Relaxed structures from a DFT study of C on O's site in Al2O3 (R-3c)

They can include metastable forms and reference structures, such as a clean host or a free molecule. Learned potentials proposed many of the starting structures, and made any amorphous part.

A periodic cell (Al76CO113, charge -2), relaxed in HSE06:
190
Lattice="4.7596 10.9917 -4.3321 7.1393 -9.6178 -4.3321 -11.8989 -1.374 -4.3321" pbc="T T T"
Al 0.027 -0.13 -11.077
Al -2.356 1.358 -10.591
Al 2.368 1.364 -10.605
O -1.023 -4.183 -9.771
O 1.756 -2.778 -9.787
O 4.066 -1.243 -9.753
O 4.031 1.273 -9.754
O -3.098 2.846 -9.758
O -3.105 5.378 -9.753
O -3.16 -5.401 -9.746
O -3.131 -2.852 -9.741
O -3.302 -0.002 -9.745
O 1.466 0.005 -9.741
O 6.222 0.014 -9.749
O -0.726 1.244 -9.727
O 1.646 2.854 -9.745
O -0.928 4.117 -9.745
O -0.709 -1.308 -9.629
Al 0.085 -2.912 -9.168
Al -4.782 -5.514 -8.905
Al 0.058 -5.536 -8.906
Al -2.421 -1.377 -8.89
Al 7.139 -1.372 -8.908
Al 2.443 -1.329 -8.905
Al -0.002 2.749 -8.905
Al -4.754 2.754 -8.922
Al 4.75 2.775 -8.926
Al -2.386 6.867 -8.901
Al -4.758 -8.266 -8.41
Al -2.415 -4.189 -8.428
Al 2.437 -4.112 -8.378
Al -4.771 0.009 -8.429
Al -0.013 0.036 -8.409
Al 4.783 0.022 -8.428
Al 9.517 -0.003 -8.439
Al -2.383 4.123 -8.424
Al 2.382 4.133 -8.425
Al -4.76 8.237 -8.438
C 0.666 -4.121 -7.709
O 10.349 -1.371 -7.695
O -6.364 5.532 -7.69
O -6.368 8.206 -7.696
O -3.841 -9.634 -7.573
O -6.41 -8.365 -7.577
O -1.663 -8.373 -7.584
O -4.061 -6.776 -7.564
O 0.726 -6.827 -7.593
O -1.559 -5.555 -7.569
O -6.23 -5.502 -7.584
O 3.35 -5.526 -7.582
O -4.058 -4.241 -7.574
O 5.504 -4.234 -7.571
O -6.41 -2.637 -7.58
O -1.699 -2.624 -7.593
O 3.174 -2.573 -7.572
O 7.866 -2.63 -7.582
O -3.863 -1.36 -7.573
O 5.693 -1.361 -7.581
O 0.924 -1.324 -7.583
O -6.417 -0.114 -7.587
O -1.666 -0.1 -7.558
O 3.128 -0.083 -7.584
O 7.856 -0.098 -7.59
O -4.023 1.481 -7.59
O 0.732 1.503 -7.573
O 5.491 1.497 -7.584
O 10.248 1.471 -7.553
O -6.216 2.715 -7.62
O -1.453 2.749 -7.58
O 8.063 2.749 -7.583
O 3.299 2.753 -7.586
O -4.018 4.003 -7.608
O 0.729 4.013 -7.576
O 5.48 4.01 -7.591
O -1.642 5.603 -7.583
O 3.093 5.606 -7.565
O -3.817 6.864 -7.589
O 0.913 6.874 -7.581
O -1.644 8.131 -7.581
O -4.016 9.727 -7.59
Al 9.586 -2.678 -6.779
Al -4.847 5.517 -6.762
Al -7.151 -6.878 -6.74
Al -2.395 -6.892 -6.725
Al 2.355 -6.854 -6.746
Al -4.767 -2.751 -6.734
Al 4.784 -2.738 -6.732
Al -7.141 1.379 -6.745
Al -2.38 1.381 -6.731
Al 2.385 1.384 -6.735
Al 7.142 1.377 -6.745
Al 0.003 5.502 -6.733
Al 4.753 5.502 -6.733
Al -2.376 9.616 -6.744
Al 0.007 -2.755 -6.601
Al 2.38 -9.608 -6.264
Al -4.767 -5.5 -6.255
Al 4.757 -5.505 -6.261
Al -0.021 -5.406 -6.339
Al -7.143 -1.375 -6.261
Al -2.39 -1.365 -6.255
Al 2.395 -1.376 -6.256
Al 7.151 -1.376 -6.265
Al -4.75 2.747 -6.294
Al -9.526 2.772 -6.252
Al 0.004 2.754 -6.255
Al 4.764 2.753 -6.27
Al -2.393 6.854 -6.26
Al 2.394 6.885 -6.228
Al 7.125 6.877 -6.246
O -10.219 -1.459 -5.461
O -5.464 4.2 -5.507
O 6.23 5.457 -5.468
O 1.606 8.369 -5.456
O 4.023 -9.716 -5.414
O 1.65 -8.134 -5.416
O 6.412 -8.14 -5.407
O 3.84 -6.876 -5.412
O -0.931 -6.85 -5.421
O -3.136 -5.609 -5.39
O 1.649 -5.615 -5.414
O 6.397 -5.622 -5.411
O -5.496 -4.011 -5.415
O 4.027 -4.007 -5.422
O -8.048 -2.746 -5.419
O -3.312 -2.744 -5.413
O 6.21 -2.746 -5.413
O -5.492 -1.485 -5.416
O -0.743 -1.473 -5.399
O 4.04 -1.475 -5.405
O -7.867 0.107 -5.419
O -3.112 0.115 -5.41
O 1.655 0.118 -5.418
O 6.409 0.113 -5.417
O -10.445 1.376 -5.413
O -5.677 1.362 -5.438
O -0.916 1.376 -5.415
O 3.841 1.379 -5.419
O -7.868 2.621 -5.425
O -3.097 2.628 -5.424
O 1.655 2.641 -5.414
O 6.417 2.629 -5.426
O -0.722 4.233 -5.413
O 4.027 4.22 -5.422
O -3.281 5.491 -5.398
O 1.453 5.5 -5.409
O 4.035 6.744 -5.425
O -0.734 6.757 -5.414
O 6.423 8.364 -5.43
O 3.819 9.626 -5.425
O -0.764 -3.991 -5.325
O 1.467 -2.695 -5.342
Al 4.758 -8.246 -4.565
Al 2.37 -4.124 -4.579
Al -9.525 -0.007 -4.575
Al -4.763 0.006 -4.575
Al 0.002 0.007 -4.558
Al 4.761 0.003 -4.572
Al -2.371 4.117 -4.577
Al 2.385 4.127 -4.564
Al -2.403 -4.123 -4.543
Al 4.758 8.241 -4.372
Al 2.375 -6.865 -4.101
Al -4.764 -2.741 -4.087
Al 4.751 -2.747 -4.09
Al -7.151 1.354 -4.099
Al -2.382 1.376 -4.087
Al 2.38 1.374 -4.088
Al 0.009 5.502 -4.081
Al 4.767 5.495 -4.108
Al -0.013 -2.751 -4.025
O 3.112 -5.385 -3.26
O -4.031 -1.25 -3.257
O -6.216 -0.01 -3.258
O -1.462 0.008 -3.251
O 3.306 -0.005 -3.258
O -4.034 1.268 -3.25
O 0.729 1.265 -3.254
O -1.633 2.85 -3.252
O 3.102 5.372 -3.255
O 0.927 -4.125 -3.243
O -1.669 -2.85 -3.226
O 3.115 -2.861 -3.247
O 0.719 -1.251 -3.239
O 3.104 2.853 -3.249
O 0.919 4.116 -3.25
Al -2.379 -1.366 -2.392
Al 2.375 -1.381 -2.399
Al 0.006 2.741 -2.4
Al 0 -0.02 -1.901

A periodic cell (Al76CO113, charge +4), relaxed in HSE06:
190
Lattice="4.7596 10.9917 -4.3321 7.1393 -9.6178 -4.3321 -11.8989 -1.374 -4.3321" pbc="T T T"
Al 0.001 0.004 -11.088
Al 0.002 -2.734 -10.603
Al -2.379 1.366 -10.582
Al 2.38 1.364 -10.596
O -3.111 -5.384 -9.755
O -0.923 -4.112 -9.767
O 1.455 0.002 -9.76
O -0.734 1.267 -9.758
O -3.127 2.881 -9.784
O 1.643 2.857 -9.756
O -0.919 4.119 -9.753
O -3.097 -2.859 -9.742
O 1.644 -2.864 -9.732
O -0.725 -1.265 -9.749
O 4.034 -1.264 -9.74
O -3.303 0.001 -9.742
O 6.215 0.01 -9.734
O 4.032 1.262 -9.748
O -3.045 5.387 -9.722
Al -0.006 -5.492 -9.051
Al -4.755 -5.509 -8.917
Al -2.376 -1.365 -8.923
Al 2.389 -1.361 -8.926
Al 7.135 -1.371 -8.893
Al -4.756 2.734 -8.906
Al -0.009 2.747 -8.913
Al 4.736 2.739 -8.912
Al -2.353 6.889 -8.868
Al 0.001 0.029 -8.454
Al -4.774 -8.25 -8.435
Al -2.405 -4.124 -8.449
Al 2.38 -4.119 -8.43
Al -4.752 -0.01 -8.414
Al 4.765 0.005 -8.419
Al 9.517 0.005 -8.411
Al -2.364 4.123 -8.401
Al 2.354 4.089 -8.437
Al -4.75 8.262 -8.391
O -3.844 -9.614 -7.591
O -1.651 -8.358 -7.594
O -6.447 -8.344 -7.607
O -4.064 -6.761 -7.587
O 0.786 -6.779 -7.604
O -6.239 -5.49 -7.579
O -1.499 -5.541 -7.641
O 0.698 -4.251 -7.553
O -4.037 -4.243 -7.577
O 5.47 -4.243 -7.589
O -6.4 -2.627 -7.559
O 3.091 -2.638 -7.551
O 7.863 -2.631 -7.578
O -3.818 -1.392 -7.578
O 5.682 -1.365 -7.574
O 10.446 -1.38 -7.601
O 0.958 -1.329 -7.601
O -6.403 -0.115 -7.578
O -1.637 -0.134 -7.588
O 3.121 -0.101 -7.575
O 7.872 -0.113 -7.575
O -4.024 1.486 -7.591
O 0.729 1.495 -7.591
O 5.5 1.504 -7.59
O 10.246 1.492 -7.587
O -6.206 2.748 -7.586
O -1.461 2.743 -7.591
O 8.065 2.729 -7.566
O 3.309 2.753 -7.585
O -4.036 4.014 -7.604
O 0.721 4.016 -7.585
O 5.472 4.032 -7.563
O -6.406 5.608 -7.589
O -1.652 5.613 -7.562
O 3.089 5.577 -7.559
O -3.844 6.867 -7.585
O -6.409 8.125 -7.594
O -1.657 8.138 -7.568
O -4.028 9.737 -7.574
O 3.239 -5.492 -7.524
O -1.625 -2.69 -7.544
O 0.909 6.882 -7.543
Al 2.465 -6.994 -6.853
Al 0.059 -2.662 -6.886
Al -2.445 -6.919 -6.759
Al 4.777 -2.737 -6.76
Al 9.511 -2.744 -6.752
Al -7.138 1.363 -6.752
Al -2.376 1.364 -6.763
Al -7.105 -6.875 -6.725
Al -4.747 -2.755 -6.727
Al 7.141 1.35 -6.72
Al 2.371 1.388 -6.744
Al -4.752 5.497 -6.741
Al -0.014 5.487 -6.716
Al -2.384 9.622 -6.729
Al 4.633 5.344 -6.591
Al -0.11 -5.665 -6.528
Al 2.368 -9.643 -6.254
Al -4.767 -5.488 -6.257
Al 4.768 -5.496 -6.278
Al -2.394 -1.381 -6.278
Al 7.149 -1.371 -6.252
Al 2.422 -1.322 -6.271
Al -9.533 2.738 -6.255
Al -4.748 2.734 -6.268
Al 0.006 2.76 -6.274
Al -7.13 -1.372 -6.244
Al 4.763 2.686 -6.242
Al -2.377 6.869 -6.235
Al 2.351 6.876 -6.199
Al 7.256 6.866 -6.094
O -0.931 -6.892 -5.458
O -0.712 -1.509 -5.456
O 6.192 5.521 -5.468
O 4.045 6.746 -5.464
O 6.376 8.314 -5.474
O 4.017 -9.707 -5.419
O 6.38 -8.12 -5.427
O 1.64 -8.018 -5.422
O 3.726 -6.789 -5.391
O -3.106 -5.607 -5.411
O 6.396 -5.609 -5.423
O -5.473 -4.006 -5.397
O 4.079 -4 -5.434
O -8.068 -2.759 -5.405
O -3.273 -2.767 -5.402
O 1.429 -2.743 -5.365
O 6.228 -2.744 -5.412
O -10.251 -1.494 -5.401
O -5.476 -1.494 -5.408
O 4.031 -1.5 -5.384
O -7.865 0.105 -5.411
O -3.093 0.103 -5.432
O 1.651 0.114 -5.415
O 6.412 0.109 -5.407
O -10.457 1.371 -5.416
O -5.674 1.367 -5.416
O -0.925 1.389 -5.434
O 3.832 1.356 -5.41
O -7.862 2.623 -5.434
O -3.114 2.636 -5.41
O 1.649 2.63 -5.419
O 6.411 2.635 -5.418
O -5.482 4.233 -5.428
O -0.725 4.23 -5.415
O 4.023 4.177 -5.364
O -3.311 5.49 -5.401
O 1.458 5.492 -5.402
O -0.728 6.758 -5.401
O 1.653 8.37 -5.412
O 3.832 9.621 -5.431
O -0.694 -4.275 -5.28
O 1.19 -5.275 -5.11
Al 4.75 -8.24 -4.569
Al 2.587 -3.948 -4.564
Al -9.526 0.005 -4.574
Al -4.745 -0.014 -4.592
Al 4.766 0.009 -4.557
Al 0.022 0.101 -4.586
Al -2.367 4.119 -4.594
Al 2.352 4.104 -4.551
Al 4.751 8.249 -4.574
C 0.315 -4.545 -4.482
Al -2.52 -4.149 -4.479
Al -4.783 -2.728 -4.074
Al 4.848 -2.702 -4.086
Al -0.087 -2.457 -4.071
Al -7.142 1.336 -4.117
Al -2.358 1.36 -4.127
Al 2.395 1.379 -4.082
Al -0.005 5.502 -4.081
Al 2.391 -6.934 -3.983
Al 4.755 5.493 -4.023
O 2.972 -5.296 -3.268
O -1.634 -2.869 -3.269
O -1.436 -0.021 -3.28
O -3.988 1.2 -3.271
O 0.726 1.277 -3.251
O 3.063 -2.863 -3.214
O -4.026 -1.273 -3.244
O 0.762 -1.213 -3.221
O -6.202 0.007 -3.233
O 3.31 0.001 -3.238
O -1.683 2.854 -3.244
O 3.102 2.857 -3.24
O 0.914 4.124 -3.247
O 3.105 5.387 -3.248
Al -2.393 -1.354 -2.391
Al 2.398 -1.336 -2.364
Al -0.009 2.76 -2.411
Al -0.006 0.024 -1.905

A periodic cell (Al76CO113, charge +5, net moment 1 μB), relaxed in HSE06:
190
Lattice="4.7596 10.9917 -4.3321 7.1393 -9.6178 -4.3321 -11.8989 -1.374 -4.3321" pbc="T T T"
Al 0.015 0.01 -11.079
Al 0.013 -2.759 -10.589
Al -2.379 1.395 -10.579
Al 2.377 1.376 -10.583
O -3.112 -2.867 -9.762
O 1.657 -2.873 -9.756
O -0.722 -1.257 -9.762
O -3.305 0.006 -9.751
O 1.462 0.002 -9.752
O 6.257 -0.002 -9.79
O -0.93 4.133 -9.766
O -3.119 5.381 -9.767
O -3.111 -5.379 -9.738
O -0.922 -4.128 -9.748
O 4.043 -1.258 -9.744
O -0.727 1.27 -9.742
O 4.042 1.269 -9.739
O -3.113 2.863 -9.738
O 1.651 2.86 -9.741
Al -2.38 -1.378 -9.037
Al -4.771 -5.507 -8.933
Al 0.01 -5.495 -8.918
Al 2.388 -1.381 -8.928
Al 7.128 -1.382 -8.904
Al -4.768 2.766 -8.923
Al -0.001 2.765 -8.926
Al 4.725 2.766 -8.863
Al -2.461 6.845 -8.915
Al 0.037 0.025 -8.453
Al -2.384 4.144 -8.458
Al -4.754 -8.241 -8.416
Al -2.373 -4.144 -8.443
Al 2.399 -4.129 -8.445
Al -4.759 0 -8.42
Al 4.751 0.009 -8.402
Al 2.366 4.06 -8.415
Al -4.772 8.247 -8.415
Al 9.528 0 -8.27
O -3.836 -9.612 -7.579
O -1.659 -8.354 -7.563
O -6.414 -8.345 -7.581
O 0.727 -6.77 -7.573
O -4.032 -6.739 -7.593
O -6.211 -5.474 -7.592
O -1.452 -5.485 -7.552
O 3.312 -5.519 -7.608
O 0.742 -4.26 -7.587
O 5.488 -4.238 -7.593
O -1.594 -2.652 -7.619
O -6.457 -2.631 -7.6
O 3.123 -2.635 -7.612
O 7.882 -2.632 -7.616
O 0.935 -1.362 -7.607
O 5.694 -1.369 -7.599
O 10.442 -1.386 -7.575
O -6.397 -0.13 -7.554
O -1.647 -0.062 -7.594
O 3.11 -0.102 -7.583
O 7.864 -0.114 -7.579
O 0.723 1.498 -7.565
O 5.491 1.495 -7.581
O 10.246 1.5 -7.569
O -6.202 2.731 -7.586
O -1.422 2.812 -7.604
O 3.298 2.756 -7.557
O 8.054 2.765 -7.571
O -4.018 3.984 -7.581
O 0.744 4.024 -7.576
O 5.47 4.03 -7.559
O -6.421 5.599 -7.595
O -1.642 5.63 -7.613
O 3.101 5.704 -7.55
O -3.853 6.855 -7.588
O 1.002 6.895 -7.595
O -6.422 8.129 -7.59
O -1.709 8.124 -7.561
O -4.039 9.731 -7.576
O -3.994 -4.18 -7.524
O -3.793 -1.399 -7.543
O -3.998 1.43 -7.524
Al -4.862 -2.73 -6.853
Al -2.312 1.502 -6.851
Al -7.141 -6.862 -6.757
Al 0.083 -2.762 -6.837
Al 4.767 -2.749 -6.765
Al -4.769 5.478 -6.752
Al -2.389 -6.876 -6.749
Al 2.376 -6.835 -6.736
Al 9.52 -2.768 -6.739
Al -7.149 1.37 -6.747
Al 2.383 1.371 -6.726
Al 7.127 1.391 -6.731
Al -0.039 5.45 -6.722
Al 4.774 5.519 -6.726
Al -2.423 9.61 -6.709
Al -2.197 -1.38 -6.51
Al -4.782 -5.513 -6.301
Al 0.003 -5.511 -6.256
Al 4.773 -5.496 -6.26
Al -7.181 -1.369 -6.263
Al 2.428 -1.352 -6.298
Al 7.129 -1.375 -6.263
Al -4.764 2.743 -6.271
Al 7.132 6.882 -6.27
Al -9.524 2.742 -6.238
Al 0.028 2.74 -6.249
Al 4.759 2.765 -6.229
Al -2.399 6.856 -6.246
Al 2.268 -9.497 -6.125
Al 2.306 6.742 -6.092
O 1.534 -2.779 -5.499
O 3.999 6.819 -5.468
O 1.7 8.37 -5.489
O 3.944 -9.684 -5.359
O 1.599 -8.061 -5.383
O 6.401 -8.134 -5.405
O 3.821 -6.872 -5.435
O -0.949 -6.839 -5.376
O -3.146 -5.638 -5.435
O 1.649 -5.591 -5.42
O 6.411 -5.616 -5.415
O -5.459 -3.999 -5.432
O 4.057 -4.015 -5.434
O -8.062 -2.753 -5.419
O 6.231 -2.745 -5.42
O -10.237 -1.489 -5.419
O -5.458 -1.534 -5.383
O -0.675 -1.495 -5.434
O 4.048 -1.485 -5.437
O -7.854 0.111 -5.389
O 1.661 0.098 -5.416
O 6.424 0.113 -5.399
O -0.994 1.318 -5.42
O -10.441 1.364 -5.408
O -5.699 1.386 -5.422
O 3.84 1.383 -5.406
O -3.116 2.511 -5.401
O -7.873 2.637 -5.407
O 1.643 2.615 -5.394
O 6.415 2.64 -5.395
O -5.481 4.22 -5.424
O -0.749 4.203 -5.422
O 4.014 4.262 -5.408
O 1.412 5.423 -5.383
O -3.296 5.466 -5.434
O 6.199 5.519 -5.419
O -0.711 6.752 -5.449
O 6.407 8.362 -5.427
O 3.844 9.635 -5.415
O -0.744 -3.969 -5.342
O -3.057 -2.597 -5.161
O -3.092 -0.37 -5.125
Al -2.365 -4.331 -4.603
Al 2.45 -4.161 -4.595
Al -9.525 -0.005 -4.562
Al -4.966 0.048 -4.557
Al 0.03 0.011 -4.582
Al 4.753 0.006 -4.59
Al -2.383 4.114 -4.576
Al 4.776 8.24 -4.563
Al 4.757 -8.192 -4.538
Al 2.382 4.08 -4.533
C -2.997 -1.489 -4.363
Al 0.257 -2.729 -4.259
Al 2.358 -6.858 -4.066
Al -4.942 -2.934 -4.065
Al 4.749 -2.748 -4.126
Al -7.2 1.411 -4.083
Al 2.385 1.364 -4.083
Al -0.008 5.474 -4.064
Al 4.76 5.476 -4.072
Al -2.35 1.43 -4.012
O -3.901 -1.472 -3.353
O 3.103 -5.377 -3.256
O 0.91 -4.094 -3.269
O 3.098 -2.86 -3.275
O 0.699 -1.286 -3.266
O 0.711 1.246 -3.255
O 3.107 5.38 -3.253
O -6.208 -0.021 -3.219
O -1.482 0.015 -3.181
O 3.291 -0.003 -3.244
O -4.048 1.166 -3.249
O 3.107 2.848 -3.238
O -1.638 2.872 -3.238
O 0.924 4.112 -3.229
Al 2.385 -1.384 -2.403
Al 0.014 2.753 -2.385
Al -2.369 -1.167 -2.123
Al 0.044 0.037 -1.905

A periodic cell (Al76CO113, charge +6), relaxed in HSE06:
190
Lattice="4.7596 10.9917 -4.3321 7.1393 -9.6178 -4.3321 -11.8989 -1.374 -4.3321" pbc="T T T"
O 0.574 -0.399 -12.163
Al -0.086 -0.068 -10.578
Al 2.532 1.365 -10.472
Al -2.486 1.48 -10.467
Al -0.068 -2.942 -10.425
O -3.137 -5.423 -9.752
O -3.106 -2.887 -9.764
O 1.614 -2.798 -9.792
O 4.025 -1.241 -9.769
O -3.249 -0.012 -9.773
O 6.23 -0.008 -9.754
O -0.791 1.289 -9.759
O 1.596 2.779 -9.824
O -0.942 4.117 -9.77
O -3.117 5.409 -9.75
O -0.979 -4.229 -9.702
O -0.73 -1.391 -9.682
O 1.461 0.034 -9.71
O 4.106 1.26 -9.724
O -3.145 2.927 -9.727
Al 0.001 -5.552 -8.853
Al -4.764 -5.432 -8.915
Al -2.42 -1.419 -8.862
Al 2.41 -1.39 -8.88
Al 7.069 -1.4 -8.922
Al -4.783 2.773 -8.868
Al -0.01 2.783 -8.888
Al 4.785 2.757 -8.87
Al -2.347 6.86 -8.923
C 11.366 1.199 -8.574
Al -4.606 8.302 -8.561
Al -4.858 -8.032 -8.502
Al -2.379 -4.159 -8.381
Al 2.371 -4.145 -8.405
Al 9.34 -0.181 -8.401
Al -4.756 0.014 -8.402
Al 4.769 0.003 -8.401
Al -2.396 4.14 -8.399
Al 2.395 4.134 -8.406
Al 0.025 -0.006 -8.1
O 10.311 1.272 -7.68
O -6.386 -8.443 -7.604
O -1.771 -8.435 -7.607
O -4.044 -6.771 -7.586
O 0.715 -6.785 -7.556
O -6.209 -5.52 -7.62
O -1.467 -5.535 -7.553
O 3.306 -5.517 -7.588
O -4.032 -4.252 -7.585
O 0.717 -4.252 -7.579
O 5.49 -4.252 -7.602
O -1.657 -2.657 -7.568
O -6.39 -2.643 -7.607
O 3.098 -2.648 -7.596
O 7.875 -2.615 -7.614
O -3.827 -1.372 -7.584
O 5.67 -1.388 -7.593
O 10.516 -1.354 -7.578
O -6.392 -0.103 -7.595
O -1.66 -0.113 -7.553
O 3.106 -0.113 -7.588
O 7.813 -0.119 -7.562
O -4.023 1.501 -7.581
O 0.741 1.514 -7.553
O 5.493 1.493 -7.564
O -6.216 2.762 -7.559
O -1.456 2.751 -7.589
O 3.302 2.752 -7.592
O -4.044 4.034 -7.563
O 0.731 4.011 -7.602
O 5.489 4.016 -7.563
O -1.664 5.622 -7.588
O 3.114 5.627 -7.593
O -3.87 6.926 -7.599
O 0.932 6.884 -7.596
O -1.662 8.136 -7.607
O -4.097 9.773 -7.595
O 0.937 -1.406 -7.538
O 8.089 2.733 -7.543
O -6.418 5.693 -7.549
Al -4.75 -2.757 -6.754
Al 4.75 -2.761 -6.758
Al -0.003 5.504 -6.768
Al -2.396 -6.893 -6.729
Al 2.37 -6.881 -6.739
Al -7.154 -6.82 -6.724
Al -0.006 -2.793 -6.715
Al 9.471 -2.79 -6.72
Al -7.107 1.371 -6.744
Al -2.397 1.398 -6.723
Al 2.417 1.388 -6.734
Al 7.108 1.365 -6.702
Al -4.739 5.528 -6.734
Al 4.759 5.496 -6.743
Al -2.346 9.598 -6.739
Al 2.35 -9.611 -6.263
Al -4.764 -5.497 -6.251
Al 4.722 -5.486 -6.297
Al -7.068 -1.378 -6.316
Al 7.12 -1.379 -6.255
Al -9.481 2.761 -6.261
Al -2.39 6.885 -6.273
Al 2.362 6.859 -6.298
Al -0.016 -5.52 -6.228
Al -2.393 -1.385 -6.234
Al 2.395 -1.392 -6.238
Al -4.755 2.775 -6.232
Al 0.009 2.771 -6.249
Al 4.775 2.756 -6.241
Al 7.135 6.878 -6.249
O 6.391 -5.661 -5.485
O -8.014 -2.748 -5.467
O -10.128 -1.434 -5.549
O 4.064 -9.772 -5.402
O 1.68 -8.133 -5.382
O -0.942 -6.915 -5.416
O 3.85 -6.871 -5.416
O -3.117 -5.648 -5.417
O 1.648 -5.617 -5.405
O -5.478 -4.016 -5.431
O -0.733 -4.021 -5.393
O 4.029 -4.017 -5.428
O -3.294 -2.759 -5.411
O 1.454 -2.76 -5.404
O 6.212 -2.757 -5.441
O -5.464 -1.489 -5.435
O -0.733 -1.493 -5.415
O 4.039 -1.495 -5.426
O -7.779 0.103 -5.446
O -3.092 0.113 -5.389
O 1.66 0.122 -5.43
O 6.43 0.118 -5.413
O -10.554 1.286 -5.366
O -5.664 1.394 -5.404
O -0.918 1.379 -5.42
O 3.849 1.387 -5.423
O -7.885 2.595 -5.376
O -3.1 2.644 -5.403
O 6.437 2.648 -5.407
O 1.662 2.651 -5.407
O -0.729 4.237 -5.416
O 4.038 4.234 -5.407
O -5.511 4.261 -5.405
O -3.326 5.523 -5.425
O 1.451 5.508 -5.441
O 6.197 5.533 -5.377
O 3.996 6.732 -5.427
O -0.739 6.758 -5.442
O 1.682 8.367 -5.429
O 6.378 8.42 -5.343
O 4.068 9.783 -5.159
O 6.561 -8.613 -4.989
Al -9.367 0.015 -4.724
Al 0.004 -0.003 -4.682
Al -2.394 -4.144 -4.599
Al 2.385 -4.124 -4.578
Al -4.761 0.004 -4.591
Al 4.777 -0.001 -4.603
Al -2.39 4.147 -4.607
Al 2.385 4.148 -4.603
Al 4.767 8.054 -4.594
Al 4.573 -8.236 -4.547
Al 2.343 -6.833 -4.078
Al -4.769 -2.753 -4.122
Al 0.007 -2.765 -4.094
Al 4.762 -2.749 -4.114
Al -7.111 1.366 -4.089
Al -2.386 1.374 -4.09
Al 2.425 1.4 -4.123
Al 4.753 5.445 -4.083
Al -0.008 5.528 -4.137
O -4.075 -1.257 -3.268
O 0.779 -1.261 -3.287
O 3.341 0.016 -3.299
O 0.728 1.325 -3.272
O 0.97 4.194 -3.278
O 3.112 -5.39 -3.242
O 0.93 -4.108 -3.214
O 3.118 -2.874 -3.248
O -1.614 -2.802 -3.184
O -6.234 0.001 -3.243
O -1.412 0.001 -3.187
O -4.023 1.246 -3.224
O -1.632 2.811 -3.212
O 3.1 2.865 -3.209
O 3.126 5.397 -3.239
Al 0.052 2.883 -2.599
Al 2.467 -1.363 -2.503
Al -2.478 -1.349 -2.512
Al 0.177 0.01 -2.16
